Computed values

Formula  Case  Theory  Remark  ΔE‡ (from the adsorbed state) [eV]  ETS relative to separated reactants [eV]  Activation energy of the reverse reaction starting from the adsorbed products [eV]
OH-terminated α-cristobalite SiO₂(101), 4.9 single SiOH/nm²  reaction Al-O-H* + Hf(NMe2)4 → Al-O-Hf(NMe2)3* + HNMe2 (next cycle's ligand exchange; following O-H* + AlMe3 → O-AlMe2* + CH4 and then O-AlMe2* + H2O → O-AlMe(OH)* + CH4 and then O-AlMe(OH)* + H2O → O-Al(OH)2* + CH4; the grafted Al is bonded to one O and one OH of the surface), in-plane supercell area 1.63 nm²  ωB97M-V//r2SCAN+rVV10  r2SCAN+rVV10 missed its lab check on barriers; a barrierless path may exist; a higher saddle may lie on the way; a lower path may exist; other bonds change too; the starting surface has a lower form  0.71  -1.44  0.92